CoSi₂, (153)-oriented surface, fluorite structure, unreconstructed, terrace ending in a whole Si-Co-Si layer, vicinal to (111), second lowest-energy edge termination in PBEsol at midway chemical potentials, whose least coordinated atom is Si with 5 neighbours, stoichiometric / LDA on rescaled PBEsol geometries (remark: not checked against measurements) / vacuum work function: 5.2 eV
GaAs, Sn_As, charge -1, no free-carrier scattering, 1e20 defects/cm³ / HSE06 (partly with r2SCAN force constants) + T-matrix and Boltzmann transport (remark: the same calculation in r2SCAN missed its lab check on dopants that give free carriers; the defect's scattering is probably a little low) / lattice thermal conductivity at 300 K with defect scattering from force-constant changes only: 38.1 W/(m K)
amorphous In-Ga oxide (In:Ga = 1:1), O atom (bonded to 1 In and 2 Ga; 3.13 Å from the defect) at interstitial H (charge -1; as a hydroxyl; nearest metals Ga at 2.6 Å, In at 2.6 Å, In at 2.6 Å, In at 2.7 Å and In at 3.2 Å) / DFT (r2SCAN) (remark: not checked against measurements; a learned potential made the glass; it may ionize in a larger cell; metals trap two of the electrons, and in HSE06 such forms are almost never as stable as charge +1; without the cell's charged background, about 0.2 eV higher per unit of positive charge; with the core hole its sign may differ) / O 1s XPS binding energy shift (initial-state approximation) referenced to the mean of all O sites in the defect-free film: -0.18 eV / initial-state chemical shift of the O 1s XPS binding energy from the same atom's defect-free value: -0.03 eV
Si, Ta_Si, charge -1, spin 1, about Td symmetry, nucleus: Si with 3 Si at 2.34 Å and 1 Ta at 2.49 Å, 2.49 Å from the atom with the most spin, mean of 4 alike / DD-PBE0 on HSE06 geometries / Voronoi atomic spin population ρ: 0.063 electrons
gas-phase ion-pair formation e⁻ + Si(OH)(OtBu)2 → Si(OH)(OtBu)⁺ + OtBu⁻ + e⁻ / B2GP-PLYP-D3(BJ)//ωB97X-D3(BJ) (remark: not checked against measurements) / thermodynamic threshold energy at 0 K: 9.49 eV
MgAl₂O₄ with an amorphous structure, reaction Mg-O + H2O → Mg-OH + H-O of one molecule with one Mg-O bond, lowest found in a search over such bonds / r2SCAN+rVV10 (remark: this method missed its lab check on reaction energies; a learned potential made the glass; the search is unsure in glasses with a metal; includes a lasting rearrangement of the glass) / energy of the product minus that of the free molecule plus the empty glass: -1.00 eV
H at the Rh(111)/TiN(111) coincidence interface with N-terminated TiN, most stable site, one solute atom per 1.00 nm², matched at 16:13 surface cells, rotated by 13.9°, TiN strained by -0.4% and -0.4% / DFT (r2SCAN) (remark: an idealized interface, with no sites tried inside the TiN) / closest H-Rh separation at the solute atom: 1.87 Å / net atomic charge of the H solute (Bader): -0.11 e / volume of the Voronoi polyhedron around the H solute: 7.4 Å^3
Al(Me-amd) adsorbed on Al-terminated RuAl(100), Me-amd: N,N'-dimethylacetamidinate / rev-vdW-DF2 / intra-adsorbate C–C bond length: 1.52 Å
La-doped, O-deficient Pca2_1 ZrO₂ with La on 6.25% of cation sites and O vacancies on 1.56% (charge-compensating) plus 1.56% (uncompensated) of the O sites, stress-free, one quasi-random Zr30La2O62 cell / DFT (PBEsol) (remark: not checked against measurements) / cell parameter a: 5.277 Å / unit-cell dimension along the b axis: 5.069 Å / cell length c: 5.111 Å
amorphous InGaZnO₄ cooled from the melt at 270 K/ps, O atom (bonded to 1 Ga and 3 Zn; 3.00 Å from the defect) at an O vacancy holding one H (charge +1; as H on metal; the missing O was bonded to 2 In and 2 Zn; nearest metals Zn at 2.0 Å, Zn at 2.0 Å, In at 2.1 Å, Zn at 3.2 Å and Ga at 3.3 Å) / LAK on r2SCAN geometries (remark: such values missed their lab check; a learned potential made the glass; includes a lasting rearrangement of the glass) / ¹⁷O quadrupole coupling constant (C_Q): -3.19 MHz
the gas-phase dissociation CH3CF=CH2⁺ → CH3CCH2⁺ + F, parent molecule: 2-fluoropropene / ωB97M-V//ωB97X-D3(BJ) (remark: not checked against measurements) / 0 K dissociation energy: 3.32 eV
amorphous SiO2 with 4.1 OH per nm², band of the antisymmetric C-H stretch of CH3 bonded to N (the highest in wavenumber of 3 such; one mode per cell) at the reacting site after the step O-H* + O-Hf(C5H5)(NMe2)2* → (O)2Hf(C5H5)(NMe2)* + HNMe2 (earlier: HfCp(NMe2)3 binds at O-H and loses NMe2 as HNMe2), 1.5 nm² cell / DFT (PBEsol) (remark: not checked against measurements; one small patch, and a learned potential made the glass; the product may have lower forms) / per-cell infrared absorption intensity for light polarized normal to the surface: 0.0 km/mol
Bi(OH)₂⁻ formation through loss of neutral OH in DEA to gaseous Bi(OH)₃ / PBE0-D3(BJ)//ωB97X-D3(BJ) (remark: not checked against measurements) / thermodynamic threshold energy at 0 K: 2.00 eV
CH₃C(O)₂CC(CH)O on the (101̄5) surface of ruthenium / optB88-vdW//rev-vdW-DF2 (remark: the same calculation in rev-vdW-DF2 missed its lab check) / ΔE_f (vs. CH₄(g), H₂O(g), H₂(g)): 4.34 eV
wurtzite Al0.67Sc0.33N with Zn on 2.08% of the cation sites and Ti on 2.08% of the cation sites, stress-free, one quasi-random Al30Sc16TiZnN48 cell, single domain / DFT (r2SCAN) (remark: the same calculation in r2SCAN+rVV10 missed its lab check) / piezoelectric strain constant d33: 22.7 pm/V / piezoelectric strain constant d31: -8.0 pm/V / piezoelectric strain constant d15: -2.2 pm/V / effective d33,f of a film clamped by its substrate, along c: 12.40 pm/V
interstitial H in the near-interface region of the Al₂O₃/GaN(0001) system, 5.1 Å into the GaN from interface 2, the N face, (000-1), of GaN against Al2O3, bonded to 1 N at charge +1, bonded to 3 Ga at charge -1, Fermi level at the VBM of GaN, against H2 molecules / DFT (r2SCAN) (remark: one site in one model; not checked against measurements) / E_form(q = +1): -0.31 eV / E_form(q = 0): 2.91 eV / E_form(q = -1): 4.32 eV
β-Si₃N₄ (P6₃/m), C_Si–C_Si center, charge -4, C1 but nearly Cs symmetry, local vibrational mode: the 4th highest of 5 found about its light atoms, mostly of atoms other than the defect's C and C, in a phonon gap / DFT (r2SCAN) (remark: the structure may be metastable in r2SCAN; further local modes may be missing) / fractional contribution of a nearby silicon atom to the kinetic energy of the mode (2nd highest of 3 such contributions): 0.02 / modal KE fraction (nearby Si, 3rd highest value of 3): 0.02
AlN(101̄0) with all Al on-top sites singly occupied by NH₂ and all N on-top sites by H, band of the Al-N stretch of NH2 bonded to Al (mixed with the rock of NH2 bonded to Al; motion of the slab's own bonds; the higher in wavenumber of 2 such; one mode per cell) at the reacting site before the step N-H* + Hf(NMe2)4 → N-Hf(NMe2)3* + HNMe2, 0.9 nm² cell / rev-vdW-DF2 / harmonic frequency: 745 1/cm
a-In–Ga–Zn–O with cation ratio In:Ga:Zn = 1:3:2, O atom (bonded to 2 Ga and 1 Zn; 3.70 Å from the defect) at interstitial H (charge +1; as a hydroxyl; nearest metals Zn at 2.5 Å, In at 2.5 Å, Ga at 2.5 Å, Zn at 2.6 Å and In at 2.7 Å) / LAK on r2SCAN geometries (remark: such values missed their lab check; a learned potential made the glass) / ¹⁷O quadrupole coupling constant (C_Q): 4.88 MHz
gaseous GeBr2I2, name: dibromodiiodogermane / r2SCAN-D4//ωB97X-D3(BJ) (remark: this method's mean absolute error is over its lab check's limit) / IE_v: 9.24 eV
Al3Zr (I4/mmm), Co on Al's site, the 4e Al site, D023 structure / r2SCAN + defect scattering theory (remark: not checked against measurements; the functionals differ widely) / Δρ_0,avg/c in the dilute limit: 14.5 μΩ cm per at.% / dilute-limit defect resistivity per at.% for current along a: 9.87 μΩ cm per at.% / specific residual resistivity along the c axis (dilute limit): 23.9 μΩ cm per at.%
ScCu₄In (F4̄3m), r2SCAN structure / r2SCAN+SOC / ballistic-limit conductance per cross-sectional area, current crossing the (001) plane: 0.0615 ×10¹⁵ S/m² / ballistic-limit conductance per cross-sectional area, current crossing the (110) plane: 0.0646 ×10¹⁵ S/m² / ballistic-limit conductance per cross-sectional area, current crossing the (111) plane: 0.0648 ×10¹⁵ S/m²
gamma TiAl, averaged over orientations, single crystal with fully diffuse surfaces / PBEsol + a Boltzmann size-effect model (remark: not checked against measurements; its bulk resistivity comes from a calculation that missed its lab check) / square-wire resistivity at 295 K and 5 nm linewidth: 38.3 μΩ-cm / square-wire resistivity at 295 K and 10 nm linewidth: 28.9 μΩ-cm / square-wire resistivity at 295 K and 20 nm linewidth: 24.2 μΩ-cm / square-wire resistivity at 295 K and 50 nm linewidth: 21.5 μΩ-cm
alpha-Al₂O₃ (R3̄c), Si_Al–Va_O center, in its lowest form at each charge / hybrid DFT (HSE06) (remark: not checked against measurements) / relaxation volume (charge state +1, electron reservoir at the VBM): -2.9 Å^3 / relaxation volume at charge +1, Fermi level at the bottom of the conduction band: 5.3 Å^3 / linear strain dependence of the formation energy under in-plane biaxial tension on (001), defect charge +1, Fermi level pinned at the valence band edge: 164 meV/% / minimum ∂E_form/∂ε over orientations, uniaxial tension along [100] with lateral relaxation, charge state +1, Fermi level at E_v: 37 meV/% / maximum strain derivative of the defect formation energy over orientations, uniaxial tension along [100], charge state +1, Fermi level at the VBM: 73 meV/%